An O atom (bonded to 2 Ga and 1 Zn at 1.82 to 2.12 Å) in amorphous InGaZnO4 (cooled at 270 K/ps) (defect-free, quenched sample 7) was studied in DFT-r2SCAN (remark: such values missed their lab check; a learned potential made the glass), where its nuclear quadrupole coupling constant C_Q of ¹⁷O equals 5.16 MHz and its electric field gradient asymmetry parameter equals 0.76. Within HSE06 on r²SCAN geometries, an O atom (bonded to 1 In, 1 Ga and 1 Zn; 3.96 Å from the defect) at interstitial H (charge +1; as a hydroxyl; nearest metals In at 2.3 Å, In at 2.6 Å, Zn at 2.6 Å, In at 2.6 Å and In at 2.8 Å) in amorphous 4:1:1 indium-gallium-zinc oxide (remark: such values missed their lab check; a learned potential made the glass) is found to have a nuclear quadrupole coupling constant C_Q of ¹⁷O of 5.15 MHz. Within LAK on r²SCAN geometries, an O atom (bonded to 2 In and 1 Ga; 2.51 Å from the defect) at an O vacancy (charge +2; the missing O was bonded to 1 In and 2 Ga; nearest metals In at 2.1 Å, Ga at 2.6 Å, Ga at 2.7 Å, Zn at 3.2 Å and In at 3.3 Å) in amorphous 2:1:1 indium-gallium-zinc oxide (remark: such values missed their lab check; a learned potential made the glass; the sign means little, as η is near 1) is found to have a nuclear quadrupole coupling constant C_Q of ¹⁷O of 4.65 MHz. An O atom (bonded to 2 In and 1 Zn; 3.07 Å from the defect) at an O vacancy holding one H (charge +1; as H on metal; the missing O was bonded to 1 Ga and 2 Zn; nearest metals Zn at 1.7 Å, Zn at 1.8 Å, Ga at 2.6 Å, Zn at 3.1 Å and Ga at 3.2 Å) in amorphous 1:1:2 indium-gallium-zinc oxide was studied in DFT-r2SCAN (remark: such values missed their lab check; a learned potential made the glass), where its nuclear quadrupole coupling constant C_Q of ¹⁷O equals 3.40 MHz and its electric field gradient asymmetry parameter equals 0.56. An O atom (bonded to 1 In and 3 Zn at 1.99 to 2.13 Å) in amorphous In-Zn oxide (In:Zn = 1:1) (defect-free, quenched sample 3) was studied in DFT-r2SCAN (remark: such values missed their lab check; a learned potential made the glass), where its nuclear quadrupole coupling constant C_Q of ¹⁷O equals -2.84 MHz and its electric field gradient asymmetry parameter equals 0.68. An O atom (bonded to 1 In and 2 Ga; 3.29 Å from the defect) at an O vacancy holding one H (charge -1; as H on metal; the missing O was bonded to 1 In and 2 Ga; nearest metals Ga at 1.7 Å, In at 1.8 Å, Ga at 2.3 Å, Ga at 3.2 Å and Ga at 3.3 Å) in amorphous 1:4:1 indium-gallium-zinc oxide was studied in LAK on r²SCAN geometries (remark: such values missed their lab check; a learned potential made the glass; metals trap two of the electrons, and in HSE06 such forms are almost never as stable as charge +1), where its nuclear quadrupole coupling constant C_Q of ¹⁷O equals 4.58 MHz. An O atom (bonded to 1 In and 3 Zn; 3.00 Å from the defect) at an O vacancy holding two H (charge +2; as one H on metal and a hydroxyl; the missing O was bonded to 1 In, 1 Ga and 2 Zn; nearest metals Ga at 1.8 Å, Zn at 2.1 Å, In at 2.5 Å, Zn at 2.9 Å and Zn at 3.5 Å) in amorphous In-Ga-Zn oxide (In:Ga:Zn = 4:2:3) was studied in HSE06 on r²SCAN geometries (remark: such values missed their lab check; a learned potential made the glass), where its nuclear quadrupole coupling constant C_Q of ¹⁷O equals 1.94 MHz.